Formula	Symmetry	Functional	Mixing enthalpy with respect to P2/m SnGeSe4 and P2/m SnGeS4 [meV/atom]
SnGeSe3S	Pm	optB88-vdW	11.20